Calculated properties

bare Cu(111), reaction Ru(tmm)(CO)3 → Ru(tmm)(CO)2* + CO* (Ru(tmm)(CO)3 = tricarbonyl(trimethylenemethane)ruthenium) at a full inhibitor layer of trichloro(propyl)silane (bound by Si(nPr)Cl3 → SiC3H7Cl2* + Cl*; 2.0 per nm²), less one molecule per cell,, 1.48 nm² cell, gas at 10 Pa | transition-state theory on r2SCAN+rVV10 (remark: not checked against measurements; a higher saddle may lie on the way; the inhibitors move aside, over an unknown barrier; with estimated vibrations) | Arrhenius activation energy of the reaction from the adsorbed state (250 °C): 0.46 eV | log10 of the prefactor of the reaction from the adsorbed state in s⁻¹ (250 °C): 13.1 | log10 of the rate constant of the reaction from the adsorbed state in s⁻¹ (250 °C): 8.6 | log10 of the reverse rate constant in s⁻¹ (250 °C): 6.9 | log10 of the forward rate per site in s⁻¹, ignoring the reverse reaction (250 °C): 4.2
a-Si3N4 with an areal density of 4.3 per nm² for NH2 and 4.3 per nm² for NH, reaction N-H* + Ru(EtCp)2 → N-Ru(EtCp)* + EtCpH (Ru(EtCp)2 = bis(ethylcyclopentadienyl)ruthenium) at a full inhibitor layer of 1,2,4-triazole (bound by triazole + NH2* → C2H2N3* + NH3; 3.4 per nm²), less one molecule per cell,, 1.16 nm² slab cell, gas phase at 10 Pa | transition-state theory on HSE06-D3(BJ)//r2SCAN+rVV10 (remark: not checked against measurements; its edge-sharing tetrahedra may be unusually reactive; one patch of a glass that a learned potential made; the slab has a lower form; with estimated vibrations) | Arrhenius activation energy of the reaction from the adsorbed state (250 °C): 3.22 eV | log10 of the rate constant of the reaction from the adsorbed state in s⁻¹ (250 °C): -18.1 | log10 of the reverse rate constant in s⁻¹ (250 °C): 5.2 | log10 of the reaction probability per collision (250 °C): -26.5